Relaxed structures from a DFT study of Be on In's site at the In core of the Lomer edge dislocation in InP (F-43m)

They can include metastable forms and reference structures, such as a clean host or a free molecule. Learned potentials proposed many of the starting structures, and made any amorphous part.

The defect in the dipole's cell (BeIn279P280, charge -1), relaxed in r2SCAN:
560
Lattice="20.6708 -20.9767 -2.0937 20.6722 20.9767 2.0832 0 0 16.707" pbc="T T T"
P 11.022 -5.398 -0.257
In 9.125 -1.605 -0.075
In 12.917 -1.604 -0.079
In 20.705 -18.756 -0.003
P 22.868 -17.256 -0.005
P 18.74 -17.192 -0.003
In 21.268 -12.767 -0.004
In 25.402 -12.807 -0.005
In 17.204 -12.641 -0.004
In 13.13 -12.449 -0.003
P 27.555 -11.354 -0.007
P 23.354 -11.261 -0.005
P 19.282 -11.2 -0.005
P 11.022 -11.095 -0.003
P 15.227 -11.091 -0.004
In 9.013 -6.868 -0.047
In 13.032 -6.868 -0.049
In 17.183 -6.829 -0.007
In 21.203 -6.738 -0.007
In 25.364 -6.731 -0.006
In 29.592 -6.657 -0.007
In 33.796 -6.657 -0.006
P 6.948 -5.433 -0.011
P 15.096 -5.433 -0.015
P 19.119 -5.225 -0.007
P 23.235 -5.221 -0.006
P 27.418 -5.174 -0.005
P 35.969 -5.174 -0.008
P 31.693 -5.071 -0.007
In 1.556 -0.767 0.001
In 5.662 -0.843 0
In 16.382 -0.843 -0.004
In 20.489 -0.767 -0.005
In 24.69 -0.73 -0.004
In 38.698 -0.729 -0.01
In 28.954 -0.647 -0.007
In 34.434 -0.647 -0.007
P 13.1 -8.281 2.048
In 11.022 -4.261 1.976
P 20.23 -20.198 2.085
In 23.126 -15.781 2.084
In 19.008 -15.729 2.086
P 25.289 -14.323 2.079
P 21.118 -14.24 2.084
P 17.115 -14.073 2.085
In 19.294 -9.752 2.081
In 23.37 -9.757 2.083
In 27.552 -9.802 2.082
In 11.022 -9.682 2.078
In 15.194 -9.667 2.069
P 8.944 -8.28 2.05
P 25.454 -8.255 2.082
P 17.265 -8.25 2.08
P 21.313 -8.219 2.081
P 29.619 -8.216 2.081
In 7.037 -4.047 2.092
In 15.006 -4.046 2.087
In 18.905 -3.77 2.085
In 23.02 -3.736 2.083
In 27.27 -3.657 2.083
In 36.117 -3.656 2.08
In 31.694 -3.512 2.082
P 5.261 -2.282 2.094
P 16.783 -2.282 2.09
P 20.877 -2.216 2.086
P 25.044 -2.202 2.084
P 38.343 -2.201 2.079
P 29.361 -2.106 2.081
P 34.025 -2.107 2.082
In 8.539 1.996 2.112
In 13.507 1.995 2.11
In 4.221 2.191 2.1
In 17.825 2.191 2.095
In 22.012 2.22 2.087
In 26.091 2.26 2.084
In 37.298 2.26 2.08
In 29.917 2.757 2.085
In 33.471 2.756 2.079
P 11.024 3.209 2.091
P 6.487 3.591 2.079
P 15.56 3.59 2.076
P 19.849 3.72 2.087
P 23.977 3.784 2.084
P 27.809 4.075 2.085
P 35.579 4.074 2.079
P 31.694 4.473 2.082
In 8.947 8.013 2.089
In 13.099 8.013 2.089
In 17.315 8.17 2.087
In 21.449 8.21 2.085
In 25.512 8.336 2.087
In 29.586 8.528 2.082
P 11.023 9.603 2.087
P 15.162 9.622 2.087
P 19.363 9.715 2.085
P 23.434 9.777 2.086
P 27.49 9.886 2.083
In 25.533 14.148 2.082
In 17.353 14.245 2.086
In 21.513 14.238 2.084
P 19.482 15.756 2.085
P 23.597 15.751 2.082
P 9.119 -2.64 2.167
P 12.924 -2.638 2.163
In 20.7 -18.754 4.175
P 22.862 -17.255 4.172
P 18.735 -17.189 4.176
In 21.265 -12.765 4.172
In 25.403 -12.812 4.17
In 17.195 -12.631 4.168
In 13.129 -12.441 4.171
P 27.554 -11.356 4.17
P 23.354 -11.264 4.17
P 19.28 -11.197 4.17
P 11.022 -11.082 4.168
P 15.219 -11.073 4.162
In 8.959 -6.927 4.171
In 13.085 -6.928 4.169
In 17.195 -6.835 4.171
In 21.21 -6.742 4.171
In 25.368 -6.733 4.17
In 29.593 -6.658 4.17
In 33.795 -6.657 4.17
P 11.022 -5.529 4.159
P 6.937 -5.442 4.186
P 15.107 -5.442 4.18
P 19.129 -5.229 4.174
P 23.24 -5.223 4.171
P 27.421 -5.175 4.171
P 35.966 -5.175 4.168
P 31.693 -5.071 4.17
In 9.656 -1.19 4.23
In 12.388 -1.19 4.228
In 1.56 -0.76 4.181
In 5.708 -0.849 4.189
In 16.336 -0.849 4.185
In 20.485 -0.76 4.175
In 24.692 -0.729 4.173
In 38.696 -0.729 4.168
In 28.956 -0.646 4.17
In 34.432 -0.647 4.17
P 7.922 0.617 4.188
P 14.122 0.616 4.186
P 3.752 0.742 4.18
P 18.292 0.741 4.175
P 22.486 0.778 4.175
P 26.691 0.846 4.172
P 36.697 0.847 4.169
P 30.576 1.38 4.174
P 32.81 1.379 4.169
In 11.023 4.811 4.188
In 6.665 5.095 4.174
In 15.381 5.095 4.171
In 19.591 5.195 4.176
In 23.709 5.247 4.174
In 27.698 5.508 4.173
In 35.69 5.507 4.168
In 31.694 5.824 4.171
P 8.924 6.439 4.176
P 13.123 6.439 4.175
P 17.428 6.653 4.172
P 21.599 6.736 4.173
P 25.601 6.904 4.175
P 29.59 7.139 4.172
P 33.798 7.139 4.17
In 11.023 11.169 4.177
In 15.165 11.175 4.176
In 19.346 11.219 4.174
In 23.422 11.225 4.172
In 27.522 11.31 4.156
P 17.262 12.722 4.174
P 25.451 12.727 4.169
P 13.098 12.761 4.176
P 21.403 12.757 4.172
In 19.696 17.241 4.174
In 23.81 17.207 4.174
P 21.838 18.761 4.176
P 27.497 9.904 6.25
P 20.231 -20.201 6.261
In 23.123 -15.781 6.261
In 19.001 -15.721 6.262
P 25.284 -14.319 6.262
P 21.116 -14.238 6.261
P 17.108 -14.06 6.262
In 19.298 -9.752 6.259
In 23.373 -9.76 6.259
In 27.553 -9.802 6.258
In 11.022 -9.692 6.264
In 15.212 -9.688 6.264
P 8.928 -8.313 6.269
P 13.116 -8.313 6.267
P 17.27 -8.251 6.261
P 25.456 -8.256 6.259
P 21.318 -8.221 6.26
P 29.62 -8.217 6.258
In 11.022 -4.135 6.277
In 7.051 -4.019 6.271
In 14.992 -4.019 6.267
In 18.91 -3.766 6.263
In 23.024 -3.736 6.26
In 27.272 -3.658 6.259
In 36.115 -3.657 6.257
In 31.694 -3.512 6.258
P 9.07 -2.589 6.274
P 12.974 -2.589 6.271
P 5.247 -2.283 6.271
P 16.796 -2.282 6.267
P 20.884 -2.216 6.261
P 25.048 -2.202 6.261
P 38.339 -2.202 6.256
P 29.363 -2.107 6.258
P 34.024 -2.107 6.258
In 8.509 2.014 6.282
In 13.536 2.015 6.28
In 4.211 2.187 6.271
In 17.834 2.187 6.266
In 22.017 2.223 6.264
In 26.094 2.261 6.261
In 37.296 2.261 6.258
In 29.917 2.759 6.263
In 33.471 2.758 6.257
P 11.023 3.203 6.268
P 6.463 3.608 6.268
P 15.583 3.608 6.265
P 19.855 3.721 6.264
P 23.982 3.787 6.264
P 27.81 4.077 6.263
P 35.578 4.077 6.258
P 31.694 4.475 6.261
In 8.946 8.008 6.266
In 13.101 8.009 6.266
In 17.314 8.165 6.263
In 21.451 8.211 6.262
In 25.521 8.347 6.258
In 29.587 8.535 6.256
P 11.023 9.599 6.264
P 15.163 9.62 6.264
P 19.363 9.712 6.261
P 23.436 9.78 6.261
In 25.52 14.141 6.26
In 17.349 14.243 6.263
In 21.506 14.234 6.262
P 23.587 15.747 6.263
P 19.476 15.754 6.262
In 20.702 -18.755 8.348
P 22.864 -17.257 8.349
P 18.737 -17.19 8.348
In 21.265 -12.764 8.349
In 25.4 -12.807 8.349
P 27.553 -11.354 8.347
P 19.279 -11.196 8.349
In 21.211 -6.742 8.349
In 25.368 -6.733 8.347
In 29.593 -6.658 8.346
In 33.795 -6.658 8.346
P 15.11 -5.437 8.35
P 19.131 -5.23 8.349
P 23.241 -5.223 8.348
P 27.422 -5.175 8.348
P 35.966 -5.175 8.345
P 31.693 -5.071 8.346
In 20.482 -0.761 8.349
In 24.692 -0.73 8.349
In 38.696 -0.729 8.344
In 28.956 -0.647 8.347
In 34.432 -0.648 8.347
P 18.29 0.739 8.35
P 26.692 0.845 8.348
P 36.697 0.845 8.345
P 30.576 1.378 8.35
P 32.81 1.377 8.345
In 35.688 5.512 8.344
In 31.694 5.831 8.347
P 29.591 7.148 8.348
P 33.798 7.148 8.346
In 19.343 11.217 8.35
In 17.194 -12.629 8.355
In 13.131 -12.442 8.354
P 23.352 -11.261 8.35
P 11.022 -11.086 8.357
P 15.219 -11.072 8.366
In 8.963 -6.909 8.361
In 13.081 -6.909 8.359
In 17.192 -6.831 8.35
P 11.022 -5.509 8.398
P 6.934 -5.437 8.355
In 9.654 -1.238 8.367
In 12.39 -1.238 8.364
In 1.563 -0.761 8.356
In 5.72 -0.845 8.356
In 16.323 -0.845 8.352
P 7.94 0.605 8.358
P 14.104 0.605 8.356
P 3.754 0.739 8.356
P 22.485 0.775 8.35
In 11.023 4.803 8.358
In 6.66 5.1 8.361
In 15.386 5.099 8.358
In 19.594 5.195 8.353
In 23.716 5.255 8.35
In 27.7 5.513 8.35
P 8.923 6.437 8.355
P 13.123 6.437 8.354
P 17.433 6.657 8.355
P 21.602 6.738 8.351
P 25.608 6.917 8.352
In 11.023 11.168 8.352
In 15.164 11.174 8.352
In 23.418 11.225 8.35
In 27.504 11.289 8.351
P 17.26 12.721 8.351
P 25.446 12.725 8.35
P 13.097 12.76 8.352
P 21.398 12.755 8.35
In 19.692 17.241 8.351
In 23.806 17.21 8.352
P 21.832 18.761 8.351
P 20.233 -20.201 10.437
In 23.126 -15.78 10.435
In 19.008 -15.73 10.437
P 25.287 -14.319 10.438
P 21.117 -14.239 10.438
P 17.115 -14.074 10.436
In 19.293 -9.751 10.439
In 23.369 -9.756 10.438
In 27.552 -9.801 10.435
In 11.022 -9.681 10.444
P 25.454 -8.254 10.437
P 17.266 -8.249 10.44
P 21.313 -8.219 10.439
P 29.619 -8.216 10.435
In 7.057 -4.019 10.443
In 14.987 -4.019 10.438
In 18.906 -3.765 10.436
In 23.022 -3.736 10.436
In 27.272 -3.657 10.436
In 36.116 -3.657 10.433
In 31.694 -3.512 10.435
P 9.075 -2.594 10.448
P 12.969 -2.594 10.445
P 5.25 -2.283 10.439
P 16.794 -2.283 10.435
P 20.883 -2.217 10.436
P 25.047 -2.203 10.438
P 38.34 -2.202 10.432
P 29.362 -2.107 10.435
P 34.024 -2.107 10.435
In 8.516 1.992 10.448
In 13.529 1.993 10.446
In 4.214 2.185 10.442
In 17.831 2.185 10.437
In 22.015 2.221 10.437
In 26.093 2.261 10.436
In 37.296 2.261 10.433
In 29.917 2.758 10.437
In 33.471 2.757 10.432
P 11.023 3.197 10.444
P 6.472 3.597 10.45
P 15.574 3.596 10.447
P 19.853 3.719 10.44
P 23.98 3.786 10.436
P 27.81 4.077 10.437
P 35.578 4.076 10.431
P 31.694 4.475 10.433
In 8.946 8.011 10.44
In 13.101 8.012 10.439
In 17.317 8.17 10.442
In 21.452 8.212 10.439
In 25.522 8.348 10.445
In 29.586 8.535 10.439
P 11.023 9.601 10.441
P 15.164 9.622 10.441
P 19.365 9.715 10.441
P 23.437 9.781 10.441
In 25.524 14.146 10.439
In 17.349 14.243 10.439
In 21.505 14.235 10.439
P 23.585 15.746 10.438
P 19.475 15.753 10.439
In 15.191 -9.66 10.457
P 8.947 -8.276 10.474
P 13.097 -8.276 10.472
In 11.022 -4.155 10.55
P 27.497 9.905 10.453
In 20.705 -18.755 12.523
P 22.867 -17.255 12.524
P 18.739 -17.192 12.526
In 21.268 -12.766 12.526
In 25.402 -12.806 12.525
In 17.204 -12.641 12.524
In 13.129 -12.448 12.528
P 27.555 -11.354 12.524
P 23.354 -11.261 12.526
P 19.282 -11.199 12.526
P 11.022 -11.093 12.527
P 15.227 -11.092 12.526
In 17.187 -6.833 12.53
In 21.203 -6.738 12.527
In 25.364 -6.731 12.525
In 29.592 -6.657 12.523
In 33.796 -6.656 12.524
P 6.945 -5.446 12.523
P 15.1 -5.446 12.518
P 19.12 -5.226 12.527
P 23.236 -5.222 12.525
P 27.419 -5.174 12.525
P 35.969 -5.174 12.522
P 31.693 -5.071 12.523
In 9.658 -1.248 12.532
In 12.386 -1.248 12.529
In 1.564 -0.761 12.529
In 5.716 -0.847 12.52
In 16.328 -0.847 12.516
In 20.481 -0.761 12.523
In 24.69 -0.73 12.525
In 38.698 -0.729 12.52
In 28.955 -0.647 12.523
In 34.433 -0.647 12.523
P 7.941 0.584 12.54
P 14.104 0.584 12.538
P 3.756 0.738 12.531
P 18.289 0.738 12.525
P 22.483 0.775 12.526
P 26.69 0.845 12.524
P 36.699 0.845 12.522
P 30.576 1.379 12.525
P 32.81 1.378 12.52
In 11.023 4.813 12.517
In 6.663 5.101 12.531
In 15.383 5.101 12.528
In 19.591 5.196 12.527
In 23.709 5.247 12.525
In 27.698 5.508 12.526
In 35.69 5.507 12.521
In 31.694 5.824 12.523
P 8.923 6.441 12.529
P 13.123 6.441 12.528
P 17.43 6.657 12.531
P 21.6 6.737 12.527
P 25.601 6.903 12.526
P 29.59 7.138 12.524
P 33.798 7.139 12.522
In 11.023 11.17 12.528
In 15.165 11.176 12.529
In 19.347 11.221 12.529
In 23.423 11.226 12.53
In 27.525 11.316 12.544
P 17.262 12.722 12.529
P 25.45 12.728 12.529
P 13.098 12.761 12.529
P 21.403 12.758 12.53
In 19.694 17.242 12.527
In 23.809 17.211 12.525
P 21.833 18.76 12.526
In 9.03 -6.85 12.563
In 13.015 -6.85 12.56
P 11.022 -5.365 12.773
P 9.35 -2.857 14.53
P 12.697 -2.857 14.526
P 20.233 -20.199 14.613
In 23.128 -15.781 14.613
In 19.009 -15.729 14.615
P 25.288 -14.319 14.613
P 21.119 -14.241 14.614
P 17.116 -14.073 14.614
In 19.297 -9.752 14.615
In 23.371 -9.756 14.614
In 27.553 -9.8 14.612
In 11.022 -9.691 14.616
In 15.211 -9.69 14.613
P 8.925 -8.321 14.609
P 13.12 -8.321 14.606
P 17.269 -8.253 14.617
P 25.455 -8.254 14.613
P 21.315 -8.219 14.614
P 29.619 -8.215 14.612
Be 11.024 -4.195 14.631
In 7.13 -4.029 14.598
In 14.916 -4.029 14.593
In 18.864 -3.765 14.612
In 23.004 -3.735 14.612
In 27.265 -3.656 14.613
In 36.123 -3.656 14.61
In 31.695 -3.512 14.612
P 5.32 -2.29 14.614
P 16.724 -2.29 14.61
P 20.851 -2.222 14.611
P 25.034 -2.204 14.614
P 38.354 -2.203 14.609
P 29.358 -2.107 14.612
P 34.028 -2.108 14.612
In 8.53 2.011 14.587
In 13.516 2.011 14.585
In 4.22 2.192 14.607
In 17.826 2.192 14.602
In 22.012 2.221 14.613
In 26.091 2.26 14.613
In 37.298 2.26 14.609
In 29.917 2.757 14.615
In 33.471 2.756 14.609
P 11.023 3.214 14.612
P 6.479 3.6 14.625
P 15.567 3.6 14.622
P 19.85 3.721 14.615
P 23.978 3.784 14.614
P 27.809 4.075 14.615
P 35.579 4.074 14.609
P 31.694 4.473 14.612
In 8.947 8.013 14.616
In 13.099 8.013 14.616
In 17.315 8.17 14.618
In 21.449 8.211 14.616
In 25.512 8.336 14.614
In 29.587 8.529 14.613
P 11.023 9.603 14.617
P 15.162 9.623 14.618
P 19.363 9.715 14.617
P 23.434 9.778 14.617
P 27.489 9.885 14.613
In 25.53 14.145 14.619
In 17.352 14.246 14.617
In 21.513 14.239 14.618
P 19.481 15.755 14.617
P 23.596 15.751 14.616
P 7.981 0.598 16.694
P 14.064 0.597 16.692
P 3.741 0.762 16.707
P 18.304 0.762 16.702
P 22.483 0.777 16.703
P 26.689 0.845 16.702
P 36.7 0.845 16.699
P 30.576 1.378 16.703
P 32.81 1.377 16.698
In 11.023 4.813 16.705
In 6.665 5.106 16.708
In 15.38 5.105 16.705
In 19.589 5.195 16.705
In 23.708 5.247 16.703
In 27.697 5.507 16.703
In 35.691 5.506 16.697
In 31.694 5.824 16.7
P 8.925 6.443 16.706
P 13.121 6.443 16.706
P 17.429 6.657 16.706
P 21.598 6.735 16.704
P 25.6 6.904 16.704
P 29.59 7.137 16.701
P 33.799 7.138 16.699
In 11.023 11.17 16.706
In 15.164 11.176 16.706
In 19.345 11.22 16.705
In 23.419 11.225 16.706
In 27.505 11.287 16.701
P 17.262 12.722 16.705
P 25.448 12.723 16.705
P 13.097 12.762 16.706
P 21.401 12.758 16.704
In 19.712 17.243 16.704
In 23.852 17.212 16.701
P 21.866 18.755 16.701
